DFT results

1. PtIn$_{2}$ intermetallic, (101) slab, about 11 Å thick, with Ga for the outermost In: r²SCAN vacuum work function 4.45 eV
2. ordered SnSe$_{1.5}$Te$_{0.5}$ (Pmn2$_{1}$), 2D sheet, 1 layer: rVV10 (remark: doubtful) vacuum work function 5.35 eV